{"formula": "Ho3Cd8", "sg": "R-3m", "case": "(01-18) surface", "xc": "r²SCAN", "surface energy γ [J/m^2]": 1.0}
{"formula": "K3V3O8", "sg": "P-3m1", "case": "(01-11)-oriented surface", "xc": "r²SCAN", "remark": "may be polar", "surface energy γ [J/m^2]": 0.6}
{"formula": "Ti3GaN", "sg": "Cmcm", "case": "(130)-oriented surface", "xc": "r²SCAN", "surface energy γ [J/m^2]": 2.0}
{"formula": "Lu2In", "sg": "P63/mmc", "case": "(11-24) surface", "xc": "r²SCAN", "remark": "perhaps lowered by a distortion", "surface energy γ [J/m^2]": 1.1}
{"formula": "Rb3Mn2Cl7", "sg": "I4/mmm", "case": "(110) surface", "xc": "r2SCAN+U+rVV10", "surface energy γ [J/m^2]": 0.3}
{"formula": "Mg13Ir3", "sg": "R-3c", "case": "(32-51) surface", "xc": "r²SCAN", "surface energy γ [J/m^2]": 1.1}
{"formula": "geikielite (MgTiO3)", "sg": "R-3", "case": "(10-14) surface", "xc": "r2SCAN+rVV10", "surface energy γ [J/m^2]": 1.4}
{"formula": "half-Heusler TiPdSn", "sg": "F-43m", "case": "(111) surface", "xc": "r2SCAN+rVV10", "surface energy γ [J/m^2]": 1.9}
{"formula": "TiVGeC", "sg": "P-3m1", "case": "(10-12)-oriented surface", "xc": "r²SCAN", "surface energy γ [J/m^2]": 2.2}
{"formula": "TaVCo4", "sg": "F-43m", "case": "(100)-oriented surface", "xc": "r²SCAN", "surface energy γ [J/m^2]": 2.8}
{"formula": "NbIBr2Cl", "sg": "C2/m", "case": "(20-1)-oriented surface", "xc": "r2SCAN+rVV10", "surface energy γ [J/m^2]": 0.1}
{"formula": "LiMg6", "sg": "P63/m", "case": "(0001)-oriented surface", "xc": "r²SCAN", "surface energy γ [J/m^2]": 0.7}
{"formula": "LaAgIn5", "sg": "P4/mmm", "case": "(001) surface", "xc": "PBEsol", "surface energy γ [J/m^2]": 0.8}
{"formula": "RbBiSiS4", "sg": "P21/c", "case": "(10-2) surface", "xc": "r²SCAN", "surface energy γ [J/m^2]": 0.2}
{"formula": "Gd3CuO6", "sg": "P-1", "case": "(012)-oriented surface", "xc": "r²SCAN", "surface energy γ [J/m^2]": 1.2}
{"formula": "Ti2VO5", "sg": "C2/c", "case": "(31-4)-oriented surface", "xc": "r2SCAN+U", "surface energy γ [J/m^2]": 1.4}